Calculated properties

Formula & System & Functional & Remark & Result \\
\hline
V_O defect in the interface region of a-Al$_2$O$_3$ on a-In$_3$GaZn$_2$O$_8$ & 2.4 Å into the amorphous In3GaZn2O8 from interface 2, total charge +1, reaction: H in the O vacancy → the vacancy + H on a nearby anion & HISS + transition-state theory with a kT/h prefactor & one path at one site in one model; may include a change elsewhere in the stack; not checked against measurements & log10(k$_f$/s⁻¹) with zero-point energy correction at 125 °C -2.1; log10(k$_f$/s⁻¹) with zero-point energy correction at 400 °C 4.3; base-10 logarithm of the reverse rate constant (s⁻¹) including zero-point energy at 125 °C -0.2; base-10 logarithm of the reverse rate constant (s⁻¹) including zero-point energy at 400 °C 5.4 \\
V_O defect in the interface region of a-SiO$_2$ on a-InGaZnO$_4$, interface model 2 & 3.2 Å into the amorphous InGaZnO4 from interface 1, total charge +2, reaction: H in the O vacancy + H on a nearby anion → the vacancy + H2 & HISS + transition-state theory with a kT/h prefactor & one path at one site in one model; may include a change elsewhere in the stack; not checked against measurements & log10(k$_f$/s⁻¹) with zero-point energy correction at 125 °C -4.7; log10(k$_f$/s⁻¹) with zero-point energy correction at 400 °C 2.8 \\
V_O defect in the interface region of a-HfO$_2$ on a-InGaZn$_4$O$_7$ & 6.7 Å into the amorphous InGaZn4O7 from interface 1, total charge +2, reaction: H in the O vacancy + H on a nearby anion → the vacancy + H2 & HSE06 + transition-state theory with a kT/h prefactor & one path at one site in one model; the reactants have a lower arrangement; not checked against measurements & log10(k$_f$/s⁻¹) with zero-point energy correction at 125 °C 7.3; log10(k$_f$/s⁻¹) with zero-point energy correction at 400 °C 9.8 \\
N dangling bond (backed by two Si) near the interface of nitrided SiO2 on Si0.75Ge0.25(110) strained to Si & 0.3 Å into the amorphous SiO2 from interface 2, total charge 0, reaction: N-H → bare N + H in a nearby bond & HISS + transition-state theory with a kT/h prefactor & one path at one site in one model; the bonds that change differ from those named; not checked against measurements & log10(k$_f$/s⁻¹) with zero-point energy correction at 125 °C -28.3; log10(k$_f$/s⁻¹) with zero-point energy correction at 400 °C -11.3 \\